| Formula | Symmetry | Theory | Remark | Result | observed |
|---|---|---|---|---|---|
| rhombohedral TiSn(BO3)2 | R-3 | r2SCAN meta-GGA | has imaginary modes | high-frequency dielectric constant 5.33; refractive index 2.31; optical birefringence 0.055; optical reflectivity at photon energies below E_g 0.157; clamped-ion polarisability 15.7 Å³ per formula unit; ω_LO,max 1351 cm⁻¹ | - |
| cubic Y3ScO6 | Ia-3 | HSE06 hybrid DFT | - | high-frequency dielectric constant 3.64; refractive index 1.91; optical birefringence 0.000; optical reflectivity at photon energies below E_g 0.097; clamped-ion polarisability 15.8 Å³ per formula unit | - |
| orthorhombic potassium barium phosphate (KBaPO4) | Pnma | HSE06 hybrid DFT | - | high-frequency dielectric constant 2.68; refractive index 1.64; optical birefringence 0.007; optical reflectivity at photon energies below E_g 0.058; clamped-ion polarisability 9.35 Å³ per formula unit | - |
| BaTi8O16 | P-1 | HSE06 hybrid DFT | - | high-frequency dielectric constant 5.48; refractive index 2.34; optical birefringence 0.589; optical reflectivity at photon energies below E_g 0.161; clamped-ion polarisability 43.9 Å³ per formula unit | - |
| CaP2O6 | P21/c | HSE06 hybrid DFT | - | high-frequency dielectric constant 2.50; refractive index 1.58; optical birefringence 0.018; optical reflectivity at photon energies below E_g 0.051; clamped-ion polarisability 9.13 Å³ per formula unit | refractive index 1.596 (β, at 589 nm, greatest principal value) |
| Sm(SeO3)Cl | Pnma | HSE06 hybrid DFT | - | high-frequency dielectric constant 3.02; refractive index 1.74; optical birefringence 0.096; optical reflectivity at photon energies below E_g 0.073; clamped-ion polarisability 11.3 Å³ per formula unit | - |
| orthorhombic Cs2MnV2O6Br2 | Cmm2 | HSE06 hybrid DFT | - | high-frequency dielectric constant 3.20; refractive index 1.79; optical birefringence 0.085; optical reflectivity at photon energies below E_g 0.080; clamped-ion polarisability 29.2 Å³ per formula unit | - |
| orthorhombic SrNb6O16 | Amm2 | HSE06 hybrid DFT | - | high-frequency dielectric constant 5.23; refractive index 2.29; optical birefringence 0.331; optical reflectivity at photon energies below E_g 0.153; clamped-ion polarisability 41.5 Å³ per formula unit | - |
| Cs2PaF7 | C2/c | r2SCAN meta-GGA | - | high-frequency dielectric constant 2.49; ionic dielectric constant 8.36; refractive index 1.58; optical birefringence 0.009; optical reflectivity at photon energies below E_g 0.050; clamped-ion polarisability 14.7 Å³ per formula unit | - |
| tetragonal Sr3FeSbO7 | I4mm | HSE06 hybrid DFT | - | high-frequency dielectric constant 3.91; refractive index 1.98; optical birefringence 0.049; optical reflectivity at photon energies below E_g 0.108; clamped-ion polarisability 19.3 Å³ per formula unit | - |
| hexagonal lithium borocarbide (LiBC) | P63/mmc | r2SCAN meta-GGA | - | high-frequency dielectric constant 10.1; ionic dielectric constant 5.03; refractive index 3.18; optical birefringence 0.553; optical reflectivity at photon energies below E_g 0.272; clamped-ion polarisability 4.09 Å³ per formula unit | - |
| rhombohedral Sr3InCrO6 | R-3c | r2SCAN+U and HSE06 | - | high-frequency dielectric constant 3.87; ionic dielectric constant 8.63; refractive index 1.97; optical birefringence 0.138; optical reflectivity at photon energies below E_g 0.106; clamped-ion polarisability 17.7 Å³ per formula unit | - |
| monoclinic CuRuTeO6 | C2/c | PBEsol+U | - | high-frequency dielectric constant 7.61; ionic dielectric constant 7.49; refractive index 2.76; optical birefringence 0.459; optical reflectivity at photon energies below E_g 0.219; clamped-ion polarisability 16.6 Å³ per formula unit | - |
| KZnAs | P63/mmc | HSE06 hybrid DFT | - | high-frequency dielectric constant 7.51; refractive index 2.74; optical birefringence 0.932; optical reflectivity at photon energies below E_g 0.217; clamped-ion polarisability 12.6 Å³ per formula unit | - |
| tetragonal Ba2HfO4 | I4/mmm | r2SCAN meta-GGA | - | high-frequency dielectric constant 4.07; ionic dielectric constant 25.0; refractive index 2.02; optical birefringence 0.026; optical reflectivity at photon energies below E_g 0.114; clamped-ion polarisability 14.1 Å³ per formula unit | - |
| monoclinic YSbO4 | C2/c | HSE06 hybrid DFT | - | high-frequency dielectric constant 3.86; refractive index 1.96; optical birefringence 0.090; optical reflectivity at photon energies below E_g 0.106; clamped-ion polarisability 8.67 Å³ per formula unit | - |
| rhombohedral TlSmSe2 | R-3m | r2SCAN and r2SCAN+rVV10 | - | high-frequency dielectric constant 7.50; ionic dielectric constant 13.5; refractive index 2.74; optical birefringence 0.078; optical reflectivity at photon energies below E_g 0.216; clamped-ion polarisability 19.3 Å³ per formula unit | - |
| Be3(AsO4)2·2H2O | C2/c | r2SCAN meta-GGA | - | high-frequency dielectric constant 2.62; ionic dielectric constant 3.42; refractive index 1.62; optical birefringence 0.013; optical reflectivity at photon energies below E_g 0.056; clamped-ion polarisability 15.7 Å³ per formula unit | - |
| chalcopyrite BeGeP2 | - | HSE06 hybrid DFT | - | high-frequency dielectric constant 9.09; refractive index 3.02; optical birefringence 0.004; optical reflectivity at photon energies below E_g 0.252; clamped-ion polarisability 12.2 Å³ per formula unit | - |
| sodalite-type Li4Al3Si3O12Cl | - | HSE06 hybrid DFT | - | high-frequency dielectric constant 2.32; refractive index 1.52; optical birefringence 0.000; optical reflectivity at photon energies below E_g 0.043; clamped-ion polarisability 21.8 Å³ per formula unit | - |
| monoclinic copper germanate (CuGeO3) | P21/c | HSE06 hybrid DFT | - | high-frequency dielectric constant 4.11; refractive index 2.03; optical birefringence 0.103; optical reflectivity at photon energies below E_g 0.115; clamped-ion polarisability 6.20 Å³ per formula unit | CuGeO3 (Pmma): electronic permittivity 3 (along y) |
| monoclinic BaGa2Ge2O8 | C2/c | r2SCAN meta-GGA | - | high-frequency dielectric constant 2.89; ionic dielectric constant 5.34; refractive index 1.70; optical birefringence 0.020; optical reflectivity at photon energies below E_g 0.067; clamped-ion polarisability 19.0 Å³ per formula unit | - |
| P2SeO7 | Pa-3 | r2SCAN meta-GGA | has imaginary modes | high-frequency dielectric constant 3.63; refractive index 1.90; optical birefringence 0.000; optical reflectivity at photon energies below E_g 0.097; clamped-ion polarisability 15.1 Å³ per formula unit; ω_LO,max 1218 cm⁻¹ | - |
| trigonal MgZn2P2 | P-3m1 | r2SCAN meta-GGA | - | high-frequency dielectric constant 10.6; ionic dielectric constant 14.9; refractive index 3.26; optical birefringence 0.035; optical reflectivity at photon energies below E_g 0.281; clamped-ion polarisability 15.7 Å³ per formula unit | - |
| rhombohedral BaAg6F12 | R-3m | PBEsol+U | has imaginary modes | high-frequency dielectric constant 11.6; refractive index 3.40; optical birefringence 2.561; optical reflectivity at photon energies below E_g 0.298; clamped-ion polarisability 51.3 Å³ per formula unit; ω_LO,max 448 cm⁻¹ | - |
| benitoite-type BaTiGe3O9 | - | r2SCAN meta-GGA | - | high-frequency dielectric constant 3.42; ionic dielectric constant 9.24; refractive index 1.85; optical birefringence 0.072; optical reflectivity at photon energies below E_g 0.089; clamped-ion polarisability 21.9 Å³ per formula unit | BaTiGe3O9 (hexagonal, benitoite-like superstructure): refractive index 1.886 (single crystal, at 589 nm, along c, 298 K, quenched) |
| orthorhombic TlCdZrF7 | Cmcm | r2SCAN meta-GGA | has imaginary modes | high-frequency dielectric constant 2.58; refractive index 1.60; optical birefringence 0.018; optical reflectivity at photon energies below E_g 0.054; clamped-ion polarisability 13.2 Å³ per formula unit; ω_LO,max 592 cm⁻¹ | - |
| In3Ga2F9 | R-3c | r2SCAN meta-GGA | has imaginary modes | high-frequency dielectric constant 3.16; refractive index 1.78; optical birefringence 0.043; optical reflectivity at photon energies below E_g 0.078; clamped-ion polarisability 23.1 Å³ per formula unit; ω_LO,max 546 cm⁻¹ | - |
| orthorhombic HgBeTe2 | Pna21 | r2SCAN and r2SCAN+rVV10 | - | high-frequency dielectric constant 9.19; ionic dielectric constant 4.44; refractive index 3.03; optical birefringence 0.143; optical reflectivity at photon energies below E_g 0.254; clamped-ion polarisability 19.4 Å³ per formula unit | - |
| Zn3GaRhO6 | R3m | r2SCAN meta-GGA | - | high-frequency dielectric constant 5.05; ionic dielectric constant 4.95; refractive index 2.25; optical birefringence 0.229; optical reflectivity at photon energies below E_g 0.148; clamped-ion polarisability 16.9 Å³ per formula unit | - |
| orthorhombic zinc tin nitride | Pna21 | HSE06 hybrid DFT | - | high-frequency dielectric constant 6.25; refractive index 2.50; optical birefringence 0.053; optical reflectivity at photon energies below E_g 0.184; clamped-ion polarisability 8.19 Å³ per formula unit | - |
| Cu2Zn3(SO4)2(OH)6·4H2O | P-1 | HSE06 hybrid DFT | - | high-frequency dielectric constant 2.58; refractive index 1.61; optical birefringence 0.045; optical reflectivity at photon energies below E_g 0.054; clamped-ion polarisability 29.5 Å³ per formula unit | - |